Compound & System & Theory & Remark & Result \\
\hline
α-cristobalite SiO2(101) with a single-silanol density of 4.9 nm⁻² & band of the torsion of OH bonded to Si (mixed with the rock of CH3 bonded to C; the higher in wavenumber of 2 such; one mode per cell) at the reacting site after the step O-H* + SiMe3(NEt2) → O-SiMe2(NEt2)* + CH4, simulation cell of 1.6 nm² & rev-vdW-DF2 & such values missed their lab check in r2SCAN+rVV10; the product may have lower forms & harmonic normal-mode frequency 1020 cm^-1 \\
monoclinic ZrO2 & C atom occupying an O lattice site, oxygen site having 3 zirconium neighbours, mean distance 2.09 Å, excess of spin-up over spin-down worth 0 μB at charge +4 and 1 μB at charge +3 & HISS & it has rearranged away from the named sites; the host also self-traps holes; such values missed their lab check & vertical luminescence energy for valence-band hole capture, initial defect charge +3 1.70 eV; vertical valence-band-to-defect transition energy, initial charge +4 4.50 eV \\